DFT results

Task: estimate the vdW-DF3-opt1 result for the Se_P defect in Ga₄PAs₂Sb [#38] (1 in 4).
Answer: calculated E_LUMO − E_HOMO 0.000 eV

Q: What does MEAM (force field) give for the CrNi₅(110) surface [#123] (3.5 Å film)?
A: The surface energy is 1.94 J/m^2.

Q: What does DFT (r2SCAN) give for CdIrAl2 [Cmcm]?
A: The mass density is 8.577 g/cm³, the average nearest-neighbor distance is 2.585 Å, the unit cell dimension a is 3.777 Å, the unit cell dimension b is 9.715 Å, the c lattice constant is 7.567 Å and the average nearest-neighbor distance around Al (CN = 12) is 2.916 Å.

Q: What does DFT-PBEsol give for the Ge_Ni defect in L12 Ni₃Fe (1 in 24) (remark: doubtful)?
A: The net spin magnetic moment per cell is 36.86 μB.

Task: estimate the DFT (r2SCAN) result for the YbGa(110) surface [#221] (10.0 Å film) (remark: doubtful: two programs disagree under PBEsol).
Answer: average DOS within approximately ±0.2 eV of the Fermi level 0.526 states/eV per atom

Task: estimate the hybrid DFT (HSE06) result for Hf₄Bi₅Sb₃ [#42].
Answer: enthalpy of mixing ΔH_mix from the P4/nmm end members HfSb₂ and HfBi₂ 4.683 meV per atom

Task: estimate the DFT (r2SCAN) result for Si substituting for Al in CoAlF6 [R-3] (1 in 4) (remark: doubtful: the run may have ended in a false, metastable or unconverged electronic or spin state).
Answer: average DOS within approximately ±0.4 eV of the Fermi level 0.225 states/eV per atom, spin polarization near the Fermi level -100 %, net spin magnetic moment per cell 15 μB and maximum atom-resolved spin moment 3.144 μB

Q: What does r2SCAN+rVV10 give for a two-dimensional crystal of SiTe [#166] (1 layer)?
A: The calculated band gap is 0.00 eV.
Experiment gives bulk SiTe (amorphous) an optical gap of 1.24 eV (mobility edge to mobility edge transition, pump-probe reflectivity).